Calculated properties

Calculations on tetragonal Y3Mg2Zn (space group No. 123) with DFT (r2SCAN) yield a plasma energy of 3.00 eV, a r.m.s. Fermi speed of 3.38 ×10⁵ m/s, a product of electrical resistivity ρ and carrier mean free path λ of 21.0 ×10⁻¹⁶ Ω m², a ħω_p,min of 2.88 eV, a maximum plasma energy ħω_p of 3.24 eV and a ρ_0λ along the best axis of 18.8 ×10⁻¹⁶ Ω m². With r2SCAN+rVV10, we obtain for TiBi4 (space group Ibam) a plasma energy of 3.52 eV, a r.m.s. Fermi speed of 5.01 ×10⁵ m/s, a product of electrical resistivity ρ and carrier mean free path λ of 21.6 ×10⁻¹⁶ Ω m², a ħω_p,min of 3.11 eV, a maximum plasma energy ħω_p of 3.88 eV and a ρ_0λ along the best axis of 17.6 ×10⁻¹⁶ Ω m². Calculations on BaMg5 (space group P6/mmm) with DFT (r2SCAN) yield a plasma energy of 4.23 eV, a r.m.s. Fermi speed of 6.02 ×10⁵ m/s, a product of electrical resistivity ρ and carrier mean free path λ of 17.5 ×10⁻¹⁶ Ω m², a ħω_p,min of 3.97 eV, a maximum plasma energy ħω_p of 4.73 eV and a ρ_0λ along the best axis of 14.6 ×10⁻¹⁶ Ω m². Calculations on rhombohedral GdCo3 (space group No. 166) with DFT (r2SCAN) yield a plasma energy of 2.77 eV, a r.m.s. Fermi speed of 2.41 ×10⁵ m/s, a product of electrical resistivity ρ and carrier mean free path λ of 19.7 ×10⁻¹⁶ Ω m², a ħω_p,min of 2.50 eV, a maximum plasma energy ħω_p of 2.90 eV and a ρ_0λ along the best axis of 18.0 ×10⁻¹⁶ Ω m². Calculations on monoclinic Mg2Ir2Sn (space group No. 15) with DFT (r2SCAN) yield a plasma energy of 1.77 eV, a r.m.s. Fermi speed of 3.38 ×10⁵ m/s, a product of electrical resistivity ρ and carrier mean free path λ of 59.9 ×10⁻¹⁶ Ω m², a ħω_p,min of 1.23 eV, a maximum plasma energy ħω_p of 2.26 eV and a ρ_0λ along the best axis of 37.3 ×10⁻¹⁶ Ω m². With DFT (r2SCAN), we obtain for orthorhombic VMn2Rh3 (space group No. 47) a plasma energy of 3.65 eV, a r.m.s. Fermi speed of 3.56 ×10⁵ m/s, a product of electrical resistivity ρ and carrier mean free path λ of 14.1 ×10⁻¹⁶ Ω m², a ħω_p,min of 2.75 eV, a maximum plasma energy ħω_p of 4.54 eV and a ρ_0λ along the best axis of 9.19 ×10⁻¹⁶ Ω m². Calculations on orthorhombic La5Pt2Si2 (space group No. 64) with DFT (r2SCAN) yield a plasma energy of 1.92 eV, a r.m.s. Fermi speed of 2.06 ×10⁵ m/s, a product of electrical resistivity ρ and carrier mean free path λ of 29.6 ×10⁻¹⁶ Ω m², a ħω_p,min of 1.50 eV, a maximum plasma energy ħω_p of 2.15 eV and a ρ_0λ along the best axis of 24.0 ×10⁻¹⁶ Ω m². Calculations on monoclinic Ti3VMo (space group No. 12) with DFT (r2SCAN) yield a plasma energy of 2.32 eV, a r.m.s. Fermi speed of 1.72 ×10⁵ m/s, a product of electrical resistivity ρ and carrier mean free path λ of 17.7 ×10⁻¹⁶ Ω m², a ħω_p,min of 2.10 eV, a maximum plasma energy ħω_p of 2.47 eV and a ρ_0λ along the best axis of 16.2 ×10⁻¹⁶ Ω m².